With HSE06 on r2SCAN+rVV10 geometries, we obtain for polar orthorhombic (Pca21) ZrO2 with Ta on 12.5% of the cation sites and N on 6.25% of the anion sites (stress-free, one quasi-random Zr28Ta4O60N4 cell, uniform polarization reversal with oxygen crossing the cation planes, through Pbcm) (remark: not checked against measurements) a polarization switching barrier of 147.4 meV per formula unit.

Calculations on wurtzite-type AlN with zinc substituted on 16.7% and vanadium on 8.33% of the cation sites (stress-free, one quasi-random Al36Zn8V4N48 cell, uniform polarization reversal through the layered hexagonal structure) with r²SCAN (remark: not checked against measurements; a structure wasn't relaxed in its final electronic state; a structure has almost no gap, so the k-mesh may be too coarse) yield a polarization switching barrier of 233.7 meV per formula unit and a total energy change on polarization reversal with the dopant configuration frozen of 4.4 meV per formula unit.